{"compound": "Li6CuCo2O6F3", "space_group": "P-31m, no. 162", "method": "derived from harmonic phonons (r2SCAN+U, with PBEsol+U's Born charges)", "harmonic volumetric phonon heat capacity ρc_v at 298 K calculated with r²SCAN+U [MJ/(m³·K)]": 3.83}
{"compound": "Ni3MnO4", "space_group": "Cmmm, no. 65", "method": "derived from harmonic phonons (r2SCAN+U, with PBE+U's Born charges)", "harmonic volumetric phonon heat capacity ρc_v at 298 K calculated with r²SCAN+U [MJ/(m³·K)]": 3.55}
{"compound": "LaCrF6", "space_group": "R-3, no. 148", "method": "derived from harmonic phonons (r2SCAN+U, with PBEsol+U's Born charges)", "harmonic volumetric phonon heat capacity ρc_v at 298 K calculated with r²SCAN+U [MJ/(m³·K)]": 2.91}
{"compound": "TiNb3O6", "space_group": "R-3, no. 148", "method": "r2SCAN+U", "harmonic volumetric phonon heat capacity ρc_v at 298 K calculated with r²SCAN+U [MJ/(m³·K)]": 2.40}
{"compound": "Ni3CoO4", "space_group": "R-3m, no. 166", "method": "derived from harmonic phonons (r2SCAN+U, with PBEsol+U's Born charges)", "harmonic volumetric phonon heat capacity ρc_v at 298 K calculated with r²SCAN+U [MJ/(m³·K)]": 3.63}
{"compound": "alpha-lithium hexafluorovanadate(III)", "method": "derived from harmonic phonons (r2SCAN+U, with PBEsol+U's Born charges)", "harmonic volumetric phonon heat capacity ρc_v at 298 K calculated with r²SCAN+U [MJ/(m³·K)]": 3.36}
{"compound": "Li4WO5", "space_group": "Cm, no. 8", "method": "r2SCAN+U", "harmonic volumetric phonon heat capacity ρc_v at 298 K calculated with r²SCAN+U [MJ/(m³·K)]": 3.50}
{"compound": "CrO(OH)", "space_group": "Pmn21", "method": "derived from harmonic phonons (r2SCAN+U, with PBEsol+U's Born charges)", "harmonic volumetric phonon heat capacity ρc_v at 298 K calculated with r²SCAN+U [MJ/(m³·K)]": 2.91}
{"compound": "Li2VO3", "space_group": "C2/m, no. 12", "method": "derived from harmonic phonons (r2SCAN+U, with PBEsol+U's Born charges)", "harmonic volumetric phonon heat capacity ρc_v at 298 K calculated with r²SCAN+U [MJ/(m³·K)]": 3.58}
{"compound": "Li9Cr2F15", "space_group": "P-3", "method": "derived from harmonic phonons (r2SCAN+U, with PBEsol+U's Born charges)", "harmonic volumetric phonon heat capacity ρc_v at 298 K calculated with r²SCAN+U [MJ/(m³·K)]": 3.52}
{"compound": "NiAs2O6", "space_group": "P-31m, no. 162", "method": "derived from harmonic phonons (r2SCAN+U, with PBE+U's Born charges)", "harmonic volumetric phonon heat capacity ρc_v at 298 K calculated with r²SCAN+U [MJ/(m³·K)]": 2.86}
{"compound": "hexagonal FeInO3", "method": "derived from harmonic phonons (r2SCAN+U, with PBE+U's Born charges)", "harmonic volumetric phonon heat capacity ρc_v at 298 K calculated with r²SCAN+U [MJ/(m³·K)]": 2.73}
{"compound": "CaCu3Ti4O12", "space_group": "Im-3", "method": "derived from harmonic phonons (r2SCAN+U, with PBEsol's Born charges)", "harmonic volumetric phonon heat capacity ρc_v at 298 K calculated with r²SCAN+U [MJ/(m³·K)]": 3.15}
{"compound": "MgMoF6", "space_group": "R-3", "method": "derived from harmonic phonons (r2SCAN+U, with PBE+U's Born charges)", "harmonic volumetric phonon heat capacity ρc_v at 298 K calculated with r²SCAN+U [MJ/(m³·K)]": 2.58}
{"compound": "MnAs2O6", "space_group": "P-31m, no. 162", "method": "derived from harmonic phonons (r2SCAN+U, with PBE+U's Born charges)", "harmonic volumetric phonon heat capacity ρc_v at 298 K calculated with r²SCAN+U [MJ/(m³·K)]": 2.72}